Calculated properties

An ordered alloy with Sb on 1 of 16 Si sites in Si (Fd-3m) (neutral Si15Sb cell of symmetry F-43m, in tension along [111], other stresses relaxed) was studied in DFT-r2SCAN, where its volume change (at 1% tensile strain) equals 0.5 %, its volume change (at 2.5% tensile strain) equals 1.3 %, its volume change (at 5% tensile strain) equals 2.8 %, its volume change (at 7.5% tensile strain) equals 4.5 %, its volume change (at 10% tensile strain) equals 6.5 % and its volume change (at 12.5% tensile strain) equals 8.4 %. Within DFT-r2SCAN, TiN (Fm-3m) (in compression along [110], other stresses relaxed) is found to have a volume change (at 0.8% compressive strain) of -0.4 %, a volume change (at 2% compressive strain) of -1.1 %, a volume change (at 4% compressive strain) of -2.1 %, a volume change (at 6% compressive strain) of -3.2 %, a volume change (at 8% compressive strain) of -4.2 % and a volume change (at 10% compressive strain) of -5.4 %. GaN (P6_3mc, No. 186) (wurtzite phase, under uniaxial tensile stress in the [10-10] direction) was studied in DFT-r2SCAN, where its volume change (at 1% tensile strain) equals 0.5 %, its volume change (at 2.5% tensile strain) equals 1.3 %, its volume change (at 5% tensile strain) equals 2.6 %, its volume change (at 7.5% tensile strain) equals 4.0 %, its volume change (at 10% tensile strain) equals 5.5 % and its volume change (at 12.5% tensile strain) equals 7.1 %. Within DFT-r2SCAN, AlN (P63mc) (wurtzite structure, in tension along [2-1-10], other stresses relaxed) is found to have a volume change (at 1% tensile strain) of 0.5 %, a volume change (at 2.5% tensile strain) of 1.2 %, a volume change (at 5% tensile strain) of 2.3 %, a volume change (at 7.5% tensile strain) of 3.2 %, a volume change (at 10% tensile strain) of 3.9 % and a volume change (at 12.5% tensile strain) of 4.3 %. Within DFT-r2SCAN, RuAl (Pm-3m, No. 221) (pure shear stress on the (110) plane in the [1-10] direction) is found to have a volume change (at 21% shear strain) of 1.7 %, a volume change (at 23.5% shear strain) of 2.1 %, a volume change (at 24.5% shear strain) of 2.3 %, a volume change (at 25.4% shear strain) of 2.5 %, a volume change (at 26.2% shear strain) of 2.6 % and a volume change (at 28% shear strain) of 2.9 %. C (Fd-3m) (in shear on (001) along [100], other stresses relaxed) was studied in DFT-r2SCAN (remark: past the first instability in r2SCAN), where its volume change (at 31.5% shear strain) equals 9.4 %, its volume change (at 35% shear strain) equals 12.0 %, its volume change (at 38.5% shear strain) equals 15.0 % and its volume change (at 42% shear strain) equals 19.6 %. Within DFT-r2SCAN, NiSi (Pnma) (MnP-type structure, axes b < a < c, in compression along [001], other stresses relaxed) is found to have a volume change (at 0.8% compressive strain) of -0.3 %, a volume change (at 2% compressive strain) of -0.8 %, a volume change (at 4% compressive strain) of -1.6 %, a volume change (at 6% compressive strain) of -2.4 %, a volume change (at 8% compressive strain) of -2.9 % and a volume change (at 9% compressive strain) of -3.2 %. GaP (F-43m, No. 216) (stretched along [110], otherwise unconstrained) was studied in DFT-r2SCAN, where its volume change (at 30% tensile strain) equals 9.9 % and its volume change (at 32.5% tensile strain) equals 8.9 %. Within DFT-r2SCAN, BN (F-43m) (in tension along [110], other stresses relaxed) (remark: past the first instability in r2SCAN) is found to have a volume change (at 15% tensile strain) of 11.5 %, a volume change (at 17.5% tensile strain) of 13.4 %, a volume change (at 20% tensile strain) of 15.3 %, a volume change (at 22.5% tensile strain) of 17.3 %, a volume change (at 25% tensile strain) of 19.3 % and a volume change (at 27.5% tensile strain) of 21.3 %. InSb (F-43m, No. 216) (stretched along [110], otherwise unconstrained) was studied in DFT-r2SCAN, where its volume change (at 1% tensile strain) equals 0.5 %, its volume change (at 2.5% tensile strain) equals 1.1 %, its volume change (at 5% tensile strain) equals 2.1 %, its volume change (at 7.5% tensile strain) equals 3.1 %, its volume change (at 10% tensile strain) equals 3.9 % and its volume change (at 12.5% tensile strain) equals 4.5 %. Al (Fm-3m) (in tension along [210], other stresses relaxed) was studied in DFT-r2SCAN, where its volume change (at 15% tensile strain) equals 5.6 % and its volume change (at 17.5% tensile strain) equals 6.0 %. Within DFT-r2SCAN, Ir (Fm-3m) (in biaxial tension in (110), equal strains in the plane, free along its normal) (remark: past the first instability in r2SCAN) is found to have a volume change (at 8% biaxial strain) of 12.7 %, a volume change (at 10% biaxial strain) of 16.1 %, a volume change (at 12% biaxial strain) of 19.5 %, a volume change (at 14% biaxial strain) of 22.7 %, a volume change (at 16% biaxial strain) of 25.8 % and a volume change (at 18% biaxial strain) of 28.7 %. Mo (Im-3m, No. 229) ((111) biaxial tension, equal in-plane strains, zero out-of-plane normal stress) was studied in DFT-r2SCAN (remark: past the first instability in r2SCAN), where its volume change (at 6% biaxial strain) equals 7.2 %, its volume change (at 8% biaxial strain) equals 10.1 %, its volume change (at 10% biaxial strain) equals 13.0 %, its volume change (at 12% biaxial strain) equals 16.0 %, its volume change (at 14% biaxial strain) equals 19.1 % and its volume change (at 16% biaxial strain) equals 22.0 %. SiC (P6_3mc, No. 186) (4H structure, uniaxial strain ⊥ (0001), zero transverse strain) was studied in DFT-r2SCAN, where its volume change (at 1.2% tensile strain) equals 1.2 %, its volume change (at 3% tensile strain) equals 3.0 %, its volume change (at 6% tensile strain) equals 6.0 %, its volume change (at 9% tensile strain) equals 9.0 %, its volume change (at 12% tensile strain) equals 12.0 % and its volume change (at 15% tensile strain) equals 15.0 %. Within DFT-r2SCAN, Cu (Fm-3m, No. 225) (under hydrostatic tension) is found to have a volume change (at 12% mean linear strain) of 40.5 %, a volume change (at 14% mean linear strain) of 48.2 %, a volume change (at 16% mean linear strain) of 56.1 % and a volume change (at 18% mean linear strain) of 64.3 %. Within DFT-r2SCAN, Rh (Fm-3m) (in tension along [100], other stresses relaxed) (remark: run without spin, though a magnetic state lies lower at the highest stress; past the first instability in r2SCAN) is found to have a volume change (at 27.5% tensile strain) of 12.9 %, a volume change (at 30% tensile strain) of 14.3 %, a volume change (at 32.5% tensile strain) of 15.7 %, a volume change (at 35% tensile strain) of 17.2 % and a volume change (at 37.5% tensile strain) of 18.7 %. TaN (P-6m2, No. 187) (WC-type phase, hydrostatically compressed to 8 GPa, then stretched along [0001], other stresses kept at their preload values, stress and strain measured from the preloaded state) was studied in DFT-r2SCAN, where its volume change (at 1% tensile strain) equals 0.6 %, its volume change (at 2.5% tensile strain) equals 1.6 %, its volume change (at 5% tensile strain) equals 3.3 %, its volume change (at 7.5% tensile strain) equals 5.1 %, its volume change (at 10% tensile strain) equals 6.9 % and its volume change (at 12.5% tensile strain) equals 8.8 %. Within DFT-r2SCAN, MoSi2 (I4/mmm, No. 139) (C11b-type, sheared along [110] on the (001) plane, remaining stresses relaxed to zero) is found to have a volume change (at 21% shear strain) of 3.3 %, a volume change (at 24.5% shear strain) of 4.6 %, a volume change (at 26.2% shear strain) of 5.4 % and a volume change (at 28% shear strain) of 7.1 %. Within DFT-r2SCAN, W (Im-3m, No. 229) ((110) biaxial tension, equal in-plane strains, zero out-of-plane normal stress) (remark: past the first instability in r2SCAN) is found to have a volume change (at 10% biaxial strain) of 10.2 %, a volume change (at 12% biaxial strain) of 11.3 % and a volume change (at 14% biaxial strain) of 11.7 %. ZnO (P6_3mc, No. 186) (wurtzite phase, under pure shear stress on the (10-10) plane in the [-12-10] direction) was studied in DFT-r2SCAN, where its volume change (at 1.4% shear strain) equals 0.0 %, its volume change (at 3.5% shear strain) equals -0.1 %, its volume change (at 7% shear strain) equals -0.3 %, its volume change (at 10.5% shear strain) equals -0.6 %, its volume change (at 14% shear strain) equals -1.2 % and its volume change (at 17.5% shear strain) equals -1.9 %. Ta (Im-3m, No. 229) (pure shear stress on the (110) plane in the [1-11] direction) was studied in DFT-r2SCAN, where its volume change (at 1.4% shear strain) equals 0.0 %, its volume change (at 3.5% shear strain) equals 0.0 %, its volume change (at 7% shear strain) equals 0.2 %, its volume change (at 10.5% shear strain) equals 0.3 % and its volume change (at 11.4% shear strain) equals 0.4 %. Within DFT-PBEsol, Fe (Im-3m) (in shear on (110) along [1-10], other stresses relaxed) is found to have a volume change (at 21% shear strain) of 1.4 % and a volume change (at 24.5% shear strain) of 1.7 %. Within DFT-r2SCAN, PtAl2 (Fm-3m, No. 225) (fluorite phase, (001)[100] shear deformation with the remaining strain components free to relax) (remark: past the first instability in r2SCAN) is found to have a volume change (at 9.6% shear strain) of -0.3 %, a volume change (at 10.5% shear strain) of -0.4 % and a volume change (at 14% shear strain) of -1.1 %. ZrN (Fm-3m, No. 225) (pure shear stress on the (001) plane in the [110] direction) was studied in DFT-r2SCAN, where its volume change (at 1.4% shear strain) equals 0.0 %, its volume change (at 3.5% shear strain) equals 0.0 %, its volume change (at 7% shear strain) equals 0.0 %, its volume change (at 10.5% shear strain) equals 0.0 %, its volume change (at 14% shear strain) equals 0.0 % and its volume change (at 17.5% shear strain) equals 0.0 %. Within DFT-r2SCAN, Si3N4 (P6_3/m, No. 176) (structure type β-Si3N4, shear loading on (01-10) parallel to [0001], other σij = 0) is found to have a volume change (at 21% shear strain) of -1.5 %, a volume change (at 23.1% shear strain) of -1.8 %, a volume change (at 23.8% shear strain) of -1.9 %, a volume change (at 24.5% shear strain) of -2.1 % and a volume change (at 24.9% shear strain) of -2.2 %. IrO2 (P4_2/mnm, No. 136) (rutile-type structure, in tension along [100], other stresses relaxed) was studied in DFT-r2SCAN (remark: run without spin, though a magnetic state lies lower at the highest stress), where its volume change (at 1% tensile strain) equals 0.1 %, its volume change (at 2.5% tensile strain) equals 0.3 %, its volume change (at 5% tensile strain) equals 0.4 %, its volume change (at 7.5% tensile strain) equals 0.5 %, its volume change (at 10% tensile strain) equals 0.5 % and its volume change (at 12.5% tensile strain) equals 0.5 %. LiNbO3 (R3c, No. 161) (LiNbO3 prototype, [0001] compression, all other stresses zero) was studied in DFT-r2SCAN, where its volume change (at 0.8% compressive strain) equals -0.4 %, its volume change (at 2% compressive strain) equals -0.9 %, its volume change (at 4% compressive strain) equals -1.9 %, its volume change (at 6% compressive strain) equals -2.9 %, its volume change (at 8% compressive strain) equals -3.8 % and its volume change (at 10% compressive strain) equals -4.6 %. Within DFT-r2SCAN, NiAl (Pm-3m, No. 221) (under uniaxial compression along [100], all other stress components relaxed) (remark: past the first instability in r2SCAN) is found to have a volume change (at 12% compressive strain) of -3.5 %, a volume change (at 14% compressive strain) of -4.5 %, a volume change (at 16% compressive strain) of -5.5 %, a volume change (at 18% compressive strain) of -6.6 %, a volume change (at 20% compressive strain) of -7.9 % and a volume change (at 22% compressive strain) of -8.9 %. Ge (Fd-3m) (under a constant hydrostatic pressure of 4 GPa, in shear on (111) along [11-2], other stresses relaxed, stress and strain counted from the hydrostatic state) was studied in DFT-r2SCAN, where its volume change (at 21% shear strain) equals -1.0 %, its volume change (at 24.5% shear strain) equals -1.4 %, its volume change (at 28% shear strain) equals -1.9 %, its volume change (at 31.5% shear strain) equals -2.5 % and its volume change (at 35% shear strain) equals -3.3 %. TiSi2 (Fddd, No. 70) (C54, lattice parameters b < a < c, pure shear stress on (001) in the [010] direction) was studied in DFT-r2SCAN (remark: past the first instability in r2SCAN), where its volume change (at 24.5% shear strain) equals 1.2 % and its volume change (at 28% shear strain) equals 1.5 %. Within DFT-r2SCAN, InP (F-43m, No. 216) (tensile axis [111], superimposed isotropic tension held at 2 GPa, remaining stresses relaxed, with the hydrostatically expanded crystal as the stress and strain reference) is found to have a volume change (at 15% tensile strain) of 11.7 %, a volume change (at 16.2% tensile strain) of 13.0 % and a volume change (at 17.5% tensile strain) of 14.4 %. Within DFT-r2SCAN, GeTe (R3m) (polar rhombohedral structure, in tension along [10-10], other stresses relaxed) is found to have a volume change (at 1% tensile strain) of 0.3 %, a volume change (at 1.75% tensile strain) of 0.4 % and a volume change (at 2.1% tensile strain) of 0.6 %.